When the vapor-phase conversion of SiBr4 and SiH3 into SiBr3 and SiH3Br by an abstraction mechanism is calculated with CCSD(T)//ωB97X-D3(BJ), the H(products) − H(reactants) at 298 K is -13.3 kJ mol⁻¹.

We ran CCSD(T)//PBE0-D3(BJ) on the gas-phase reaction SiH3(OiPr) → SiH4 + Me2CO (remark: not checked against measurements) and found that its molar enthalpy of reaction, Δ_rH_m, at 298 K is 134.1 kJ mol⁻¹.

We ran CCSD(T)//PBE0-D3(BJ) on the gas-phase reaction Al(hfac)Cl2 → Al(CF3)Cl2 + CF3C(O)CHCO (hfac: hexafluoroacetylacetonate) (remark: not checked against measurements) and found that its 298 K enthalpy of reaction is 358.7 kJ mol⁻¹.

We ran ωB97M(2)//PBE0-D3(BJ) on the gas-phase reaction GeH3(iPr) → GeH2 + C3H8 (remark: not checked against measurements) and found that its molar enthalpy of reaction, Δ_rH_m, at 298 K is 135.7 kJ mol⁻¹.

We ran CCSD(T)//PBE0-D3(BJ) on the gas-phase reaction SiH3(NSi2H6) + NH3 → SiH2(NH2)(NSi2H6) + H2 (NSi2H6: disilylamido) and found that its molar enthalpy of reaction, Δ_rH_m, at 298 K is -54.8 kJ mol⁻¹.

When the gas-phase reaction BMe2(nPr) → BHMe2 + propene is calculated with CCSD(T)//PBE0-D3(BJ) (remark: not checked against measurements), the molar enthalpy of reaction, Δ_rH_m, at 298 K is 123.0 kJ mol⁻¹.

We ran ωB97M-V//PBE0-D3(BJ) on the gas-phase reaction Sn(OtBu)4 + HF → SnF(OtBu)3 + tBuOH (remark: not checked against measurements) and found that its molar enthalpy of reaction, Δ_rH_m, at 298 K is -22.2 kJ mol⁻¹, its ΔG (298 K, 1 bar) is -38 kJ mol⁻¹, its ΔG (500 K, 1 bar) is -51 kJ mol⁻¹ and its ΔG (700 K, 1 bar) is -63 kJ mol⁻¹.

When the gas-phase protolysis RuCp2 + CH3OH → Ru(CH3O)Cp + CpH is calculated with PBE0-D3(BJ)//ωB97X-D3(BJ) (remark: the same calculation in ωB97M-V missed its lab check on transition metals' reaction enthalpies), the H(products) − H(reactants) at 298 K is 256.8 kJ mol⁻¹.

When the gas-phase reaction SiI2(CH3)2 → SiI2CH3 + CH3 is calculated with rev-vdW-DF2//PBE0-D3(BJ) (remark: not checked against measurements), the 298 K enthalpy of reaction is 346.1 kJ mol⁻¹.

When the gas-phase reaction Sb(OEt)3 + NH3 → Sb(NH2)(OEt)2 + EtOH is calculated with r2SCAN-D4//PBE0-D3(BJ) (remark: not checked against measurements), the molar enthalpy of reaction, Δ_rH_m, at 298 K is 36.0 kJ mol⁻¹.

When the gas-phase reaction SiH(NMe2)3 + NH3 → Si(NH2)(NMe2)3 + H2 is calculated with ωB97M(2)//PBE0-D3(BJ), the molar enthalpy of reaction, Δ_rH_m, at 298 K is -53.7 kJ mol⁻¹.

We ran PBE0-D3(BJ)//ωB97X-D3(BJ) on the gas-phase abstraction reaction of H atoms with ZrF4 to give ZrF3 and HF (remark: the same calculation in ωB97M-V missed its lab check on transition metals' reaction enthalpies) and found that its H(products) − H(reactants) at 298 K is 86.0 kJ mol⁻¹.

We ran r2SCAN+rVV10//PBE0-D3(BJ) on the gas-phase reaction Al(Me-amd)(C2H5)2 → Al(Me-amd)(C2H5) + C2H5 (Me-amd: N,N'-dimethylacetamidinate) (remark: not checked against measurements) and found that its 298 K enthalpy of reaction is 300.9 kJ mol⁻¹.

When the gas-phase reaction CH3N(CH3)CCH → CH3NCCH + CH3 is calculated with PBE0-D3(BJ), the 298 K enthalpy of reaction is 265.4 kJ mol⁻¹ and the ΔS_reaction (T = 298 K, P = 1 bar) is 172 J/(mol K).

We ran PBE0-D3(BJ) on the gas-phase reaction RhCp(chd) + H2 → RhH(chd) + CpH (chd: 1,3-cyclohexadiene) (remark: not checked against measurements) and found that its molar enthalpy of reaction, Δ_rH_m, at 298 K is 235.0 kJ mol⁻¹ and its entropy of reaction, ΔS_rxn (T = 298 K, P = 1 bar) is 70 J/(mol K).

We ran optB88-vdW//PBE0-D3(BJ) on the gas-phase reaction CH3CHNC(CH3)NC(CH2)CH3 → CH3CHNC(CH3)NH + CH2CCH2 (remark: not checked against measurements) and found that its 298 K enthalpy of reaction is 132.8 kJ mol⁻¹.

When the gas-phase abstraction Ni(EtCp)2 + OH → Ni(cyclo[C(CHCH3)CHCHCHCH])(EtCp) + H2O is calculated with PW6B95-D3(BJ)//ωB97X-D3(BJ) (remark: the same calculation in ωB97M-V missed its lab check on transition metals' reaction enthalpies), the H(products) − H(reactants) at 298 K is -142.8 kJ mol⁻¹.

We ran ωB97M-V//PBE0-D3(BJ) on the gas-phase reaction Al(N(CH3)2)(C2H5)2 → Al(C2H5)2 + N(CH3)2 (remark: not checked against measurements) and found that its 298 K enthalpy of reaction is 401.6 kJ mol⁻¹.

When the gas-phase reaction NbI5 → NbI4 + I is calculated with PBE0-D3(BJ) (remark: not checked against measurements), the 298 K enthalpy of reaction is 133.0 kJ mol⁻¹ and the ΔS_reaction (T = 298 K, P = 1 bar) is 141 J/(mol K).

We ran RPBE//PBE0-D3(BJ) on the gas-phase reaction CH3CH(CH3)NCHCHO → CH3C(CH3)NCHCHO + H (remark: not checked against measurements) and found that its 298 K enthalpy of reaction is 284.2 kJ mol⁻¹.

We ran PBE0-D3(BJ)//ωB97X-D3(BJ) on the metathesis reaction Ga(C2H5)3 + BH3 → GaH(C2H5)2 + BH2CH2CH3 in the gas phase (remark: not checked against measurements) and found that its H(products) − H(reactants) at 298 K is -33.4 kJ mol⁻¹.

When the gas-phase reaction Al(C2H5)2(CH3) → AlH(C2H5)(CH3) + C2H4 is calculated with ωB97M-V//PBE0-D3(BJ) (remark: this method missed its lab check), the 298 K enthalpy of reaction is 120.5 kJ mol⁻¹.

We ran PBE0-D3(BJ)//ωB97X-D3(BJ) on the gas-phase ligand exchange Ni(CH2CHCH2)Cp + SiH2Cl2 → NiCpCl + SiH2ClCH2CHCH2 (remark: not checked against measurements) and found that its H(products) − H(reactants) at 298 K is 8.0 kJ mol⁻¹.

We ran PBE0-D3(BJ)//ωB97X-D3(BJ) on the gas-phase reaction SiCl(CH3)3 + Si(OH)2(OSiH3)2 → Si(CH3)3(OSi(OH)(OSiH3)2) + HCl (second reactant: a molecular model of a geminal silanol; surface modeled: silica) (remark: not checked against measurements) and found that its H(products) − H(reactants) at 298 K is -14.5 kJ mol⁻¹.

We ran rev-vdW-DF2//PBE0-D3(BJ) on the gas-phase reaction Cu(P(CH3)3)Cp → Cu(P(CH3)3) + Cp (remark: not checked against measurements) and found that its 298 K enthalpy of reaction is 339.2 kJ mol⁻¹.

When the gas-phase silylation Rh(C2H4)2Cp + SiH4 → Rh(C2H4)2(SiH3) + CpH is calculated with r2SCAN-D4//ωB97X-D3(BJ) (remark: not checked against measurements), the H(products) − H(reactants) at 298 K is 98.6 kJ mol⁻¹.

We ran ωB97M-V//ωB97X-D3(BJ) on the gas-phase abstraction Ir(EtCp)(cod) + CH3 → Ir(cyclo[CH2CH2CHCHCH2CHCHCH])(EtCp) + CH4 (cod: 1,5-cyclooctadiene) (remark: this method missed its lab check on transition metals' reaction enthalpies) and found that its H(products) − H(reactants) at 298 K is -54.7 kJ mol⁻¹, its reaction Gibbs energy ΔrG at 100 °C and 1 bar is -55.0 kJ mol⁻¹, its reaction Gibbs energy ΔrG at 200 °C and 1 bar is -55.2 kJ mol⁻¹, its reaction Gibbs energy ΔrG at 300 °C and 1 bar is -55.3 kJ mol⁻¹ and its reaction Gibbs energy ΔrG at 400 °C and 1 bar is -55.3 kJ mol⁻¹.

We ran rev-vdW-DF2//PBE0-D3(BJ) on the gas-phase reaction AlH2(CH2CHCH2) → AlH2 + CH2CHCH2 (remark: not checked against measurements) and found that its 298 K enthalpy of reaction is 276.2 kJ mol⁻¹.

We ran PBE0-D3(BJ)//ωB97X-D3(BJ) on the gas-phase abstraction Ru(CH2CHCHCH2)(PhEt) + OH → Ru(cyclo[C(CHCH3)CHCHCHCHCH])(CH2CHCHCH2) + H2O (PhEt: ethylbenzene) (remark: the same calculation in ωB97M-V missed its lab check on transition metals' reaction enthalpies) and found that its H(products) − H(reactants) at 298 K is -120.2 kJ mol⁻¹.

When the gas-phase oxidative addition IrCp(CO) + SiH2Cl2 → IrH(SiHCl2)Cp(CO) is calculated with r2SCAN-D4//ωB97X-D3(BJ) (remark: the same calculation in ωB97M-V missed its lab check on transition metals' reaction enthalpies; strong spin-orbit coupling is left out), the H(products) − H(reactants) at 298 K is -315.7 kJ mol⁻¹.

We ran PBE0-D3(BJ) on the gas-phase reaction InCl2(NHtBu) → InCl2(NH2) + Me2C=CH2 (remark: not checked against measurements) and found that its molar enthalpy of reaction, Δ_rH_m, at 298 K is 71.9 kJ mol⁻¹ and its entropy of reaction, ΔS_rxn (T = 298 K, P = 1 bar) is 183 J/(mol K).

We ran PW6B95-D3(BJ)//ωB97X-D3(BJ) on the gas-phase insertion PtCl2(CO)2 + SiF2 → Pt(SiClF2)Cl(CO)2 (remark: the same calculation in ωB97M-V missed its lab check on transition metals' reaction enthalpies) and found that its H(products) − H(reactants) at 298 K is -260.6 kJ mol⁻¹.